First-principles data

| formula | system | functional | remark | binding energy (positive if bound) relative to interstitial H 7.3 Å into the bixbyite In2O3 (Fermi level at the VBM of bixbyite In2O3) [eV] | binding energy (positive if bound) relative to interstitial H 7.3 Å into the bixbyite In2O3 (Fermi level at mid-gap of bixbyite In2O3) [eV] | binding energy (positive if bound) relative to interstitial H 7.3 Å into the bixbyite In2O3 (Fermi level at the CBM of bixbyite In2O3) [eV] |
|---|---|---|---|---|---|---|
| an In vacancy with added H near the interface of amorphous Al2O3 on bixbyite In2O3(001) | 3.7 Å into the bixbyite In2O3 from interface 1 | HSE06 | one site in one model; not checked against measurements | 0.95 | 1.18 | 2.34 |